ordered HgS₀.₅Se₀.₅ in P3m1, no. 156, (112̄0) face, 8.7 Å thin film; PBE; valence band maximum below the vacuum level: 5.6 eV
Hf₂N₂O in C2/c, no. 15, (001) face, 7.2 Å thin film; r²SCAN; valence band maximum below the vacuum level: 7.4 eV